DFT results

| Formula | Symmetry | System | Functional | ¹⁷O isotropic hyperfine coupling constant [MHz] | Axial component of the ¹⁷O hyperfine tensor, (A∥ − A$_{iso}$)/2 [MHz] | ¹⁷O quadrupole coupling constant [MHz] | N↑ − N↓ in the atom's Voronoi cell [electrons] |
|---|---|---|---|---|---|---|---|
| α-quartz SiO$_2$ | P3$_2$21 | C–C complex (CO–CO), charge -1, spin 1/2, about C1 symmetry, nucleus: O with 2 Si at 1.60 to 1.65 Å, 2.86 Å from the atom with the most spin | PBEsol on HSE06 geometries | -11.3 | -3.86 | -4.68 | 0.025 |